Computed values

| Crystal | System | Functional | Remark | Average bond-vector distortion on doping, cation layer 1 counted from the dopant side [Å] | Average bond-vector distortion on doping, cation layer 2 counted from the dopant side [Å] | Average bond-vector distortion on doping, cation layer 3 counted from the dopant side [Å] | Average bond-vector distortion on doping, cation layer 4 counted from the dopant side [Å] | Average bond-vector distortion on doping, cation layer 5 counted from the dopant side [Å] | Average bond-vector distortion on doping, cation layer 6 counted from the dopant side [Å] |
|---|---|---|---|---|---|---|---|---|---|
| a free-standing (-111) film of 6 cation layers cut from monoclinic (P21/c) HfO2 | bare, doped with 1 Zr for Hf per 44 Å² cell, dopants in the second cation layer | r²SCAN+rVV10 | not checked against measurements | 0.01 | 0.01 | 0.00 | 0.00 | 0.00 | 0.00 |